Computed values

Compound & System & Method & Remark & Result \\
\hline
Si(100)-2×1 with the dangling bond of every dimer atom saturated by one F & etch step (*Si)2(*SiF)SiF + H2O(g) → (*Si)2SiF(OH) + *SiHF (H2O breaking the Si-Si dimer bond), 1.18 nm² surface cell & HSE06-D3(BJ)//r2SCAN+rVV10 & r2SCAN+rVV10 missed its lab check on barriers & reaction barrier measured from the adsorbed initial state 1.20 eV \\
β-Si$_3$N$_4$(0001) with a mixed termination of 6.0 NH and 6.0 Cl per nm² & etch step (*N)2(*NH)SiCl + H2O(g) → (*N)(*NH)SiCl(OH) + *NH (H2O breaking the Si-N back bond (to *N)), 1.50 nm² surface cell & HSE06-D3(BJ)//r2SCAN+rVV10 with a CCSD(T) cluster correction & r2SCAN+rVV10 missed its lab check on barriers & reaction barrier measured from the adsorbed initial state 2.52 eV; barrier height relative to the separated reactants 2.38 eV; reverse activation barrier 1.76 eV \\
fluorinated α-Al2O3(0001), with 10.2 F per nm² & ligand transfer F* + AlH(CH3)2 → H* + AlF(CH3)2, which hands H to a top Al atom (originally bonded to 2 O and 2 F), 1.37 nm² cell & ωB97M-V//r2SCAN+rVV10 & r2SCAN+rVV10 missed its lab check on barriers; a higher saddle may lie on the way; a lower path may exist; the saddle may be that of another motion; the starting site has a lower form & reaction barrier with respect to the adsorbed reactant 0.17 eV; TS energy relative to separated reactants -1.60 eV; reverse barrier height referenced to the adsorbed products 0.58 eV; effective barrier including desorption, defined as the largest rise from any state to a later state 1.92 eV \\
aminated monoclinic HfO2(001), with 3.8 bridging NH2 and 3.8 bridging OH per nm² & reaction N-H* + AlMe3 → N-AlMe2* + CH4 (first ligand exchange), 1.06 nm² supercell & rev-vdW-DF2//r2SCAN+rVV10 & r2SCAN+rVV10 missed its lab check on barriers & ΔE‡ relative to the adsorbed reactants 0.98 eV; E$_{TS}$ relative to the separated reactants -0.37 eV; reverse activation barrier E$_a$,r with respect to the adsorbed products 1.78 eV \\
bare Si0.5Ge0.5(100), with buckled dimers (p(2×2)) & etch step (*Ge)2(*SiF)GeF → (*Ge)2GeF2 + *Si (F moving from its neighbour; once the site has reacted with 1 F2), 1.22 nm² cell & RPBE//r2SCAN+rVV10 & r2SCAN+rVV10 missed its lab check on barriers; one random arrangement of the alloy & kinetic barrier 2.33 eV; reverse activation barrier 0.06 eV \\
hydrogen-terminated germanium (111) with one Ge-H bond per top-layer atom & etch step (*Ge)SiH3 + HF(g) → *GeH + SiH3F(g) (HF breaking the last Si-Ge back bond), 1.25 nm² surface cell & HSE06-D3(BJ)//r2SCAN+rVV10 with a CCSD(T) cluster correction & r2SCAN+rVV10 missed its lab check on barriers & reaction barrier measured from the adsorbed initial state 1.78 eV; barrier height relative to the separated reactants 1.64 eV; reverse activation barrier with respect to the adsorbed final state 2.59 eV \\
hydroxylated (001) surface of anatase TiO$_2$, bearing 4.7 terminal OH groups per square nanometre & reaction O-H* + SiH2Cl2 → O-SiH2Cl* + HCl (first ligand exchange), 1.28 nm² surface cell & RPBE//r2SCAN+rVV10 & r2SCAN+rVV10 missed its lab check on barriers; a more strongly bound state lies off this path; other bonds change too; the saddle covers only part of the step & activation energy with respect to the adsorbed reactant 0.63 eV \\
α-cristobalite SiO2(101) with 4.9 F per nm² & etch step (*O)SiF3 + F(g) → *O• + SiF4(g) (F• breaking the last Si-O back bond, from the Si side; once the site has reacted with 2 HF), 1.63 nm² cell & HSE06-D3(BJ)//r2SCAN+rVV10 with a CCSD(T) cluster correction & this method missed its lab check on barriers; a barrierless path may exist; semilocal DFT tends to lower or remove radicals' barriers & reaction barrier with respect to the adsorbed reactant 0.67 eV; TS energy relative to separated reactants 0.67 eV; reverse barrier height referenced to the adsorbed products 1.49 eV; effective barrier including desorption, defined as the largest rise from any state to a later state 0.67 eV \\